crystal & space group & method & lowest zone-center optical phonon frequency (negative if imaginary) [cm⁻¹] \\
\hline
monoclinic AlGaSe$_3$ & Cm & MACE-MPA-0 (machine-learned potential) & 49.00 \\